Simulation summary

Within HSE06 on r2SCAN geometries, an O atom (bonded to 1 In and 2 Ga at 1.86 to 2.18 Å) in amorphous In-Ga mixed oxide with a molar In-to-Ga ratio of 1:5 (quenched structure 8, no defects) (remark: such values missed their lab check; a learned potential made the glass) is found to have a quadrupole coupling C_Q of ¹⁷O of 6.20 MHz.
Within HSE06 hybrid DFT, a gallium–selenium defect pair (Ga$_\text{Si}$–Se$_\text{Si}$) in Si (charge 0, spin 1/2, about C3v symmetry, nucleus: Se with 3 Si at 2.49 Å and 1 Ga at 2.63 Å, part of the defect, 2.49 Å from the atom with the most spin) (remark: probably depends on the cell's size; the isotropic part lacks core polarization; in a test radical the isotropic part was over 25% off the all-electron value) is found to have a principal ⁷⁷Se hyperfine value (smallest in size) of 1296 MHz, a principal ⁷⁷Se hyperfine value (middle in size) of 1296 MHz and a principal ⁷⁷Se hyperfine value (largest in size) of 1341 MHz.
Within rev-vdW-DF2, the dissociation of adsorbed SiH$_{2}$Br$_{2}$ into adsorbed SiHBr$_{2}$ and H on W(110) (remark: this method missed its lab check; it probably has a faster way to split; the saddle is mainly another motion than the bond's breaking; further bonds break past the saddle) is found to have an activation barrier from the adsorbed reactant of 0.13 eV and an energy of the transition state relative to the gas-phase reactant of -2.75 eV.
Within ωB97X-D3(BJ), the gas-phase ligand exchange MoHCp(CO)3 + AlCl3 → MoHCl(CO)3 + AlCpCl2 is found to have a transition-state entropy at 298 K and 1 bar (relative to the separated reactants, singlet path, step 1 of 2) of -182.2 J/(mol K) and a zero-point contribution to the transition-state enthalpy (relative to the separated reactants, singlet path, step 1 of 2) of 0.4 kJ/mol.
Within r2SCAN on HSE06 geometries, a cadmium-for-zirconium substitution (Cd$_\text{Zr}$) in monoclinic ZrO$_{2}$ (charge -1, spin 1/2, about C1 symmetry, nucleus: Zr with 7 O at 1.99 to 2.32 Å, 4.71 Å from the atom with the most spin) (remark: this charge is never the stable one; the isotropic part is numerically unsure by about 3 MHz; the isotropic part lacks core polarization; in a test radical the isotropic part was over 25% off the all-electron value) is found to have an isotropic ⁹¹Zr hyperfine coupling a of -9.34 MHz.
the protonolysis reaction In(CH$_{3}$)$_{3}$(g) + H$_{2}$O$_{2}$(g) → In(CH$_{3}$)$_{2}$(OOH)(g) + CH$_{4}$(g) was studied in ωB97X-D3(BJ), where its activation entropy at 298 K and 1 bar (from separated reactants, singlet path) equals -159.4 J/(mol K) and its zero-point contribution to the activation enthalpy (from separated reactants, singlet path) equals -4.4 kJ/mol.
Within HSE06 (partly with r2SCAN force constants) + T-matrix and Boltzmann transport, a silver-for-silicon substitution (Ag$_\text{Si}$) in 4H-SiC (No. 186) (4H phase, 1×10²⁰ defects/cm³ on Si h sites, -1 charge state, spin moment 2 μ$_{B}$ each, excluding scattering by free carriers, isotropic average) (remark: the same calculation in r2SCAN missed its lab check on dopants that give free carriers; the defect's scattering is probably a little low; leaves out scattering by the defect's spin or reorientation; may not be converged in the phonon mesh; rough, as its electronic state depends on the k-points; the force constants are rough) is found to have a lattice thermal conductivity at 300 K (free paths limited by boundaries to 20 nm) of 22.0 W/(m K), a lattice thermal conductivity at 300 K (free paths limited by boundaries to 100 nm) of 39.9 W/(m K) and a lattice thermal conductivity at 300 K (free paths limited by boundaries to 1000 nm) of 57.9 W/(m K).
the surface reaction SiHCl$_{3}$(ads) → SiHCl$_{2}$(ads) + Cl(ads) on Co/Si-terminated CoSi(100) initially covered with CO at 3.4 per nm² (lateral cell area: 1.17 nm²) was studied in harmonic transition-state theory on RPBE//rev-vdW-DF2 (remark: only an estimate, as no saddle converged), where its log10 of the backward rate constant in s⁻¹ (300 °C, per site at unit coverages) equals 7.8 and its log10 of the reaction probability per collision from the gas (300 °C, if the layer doesn't block it) equals -4.9.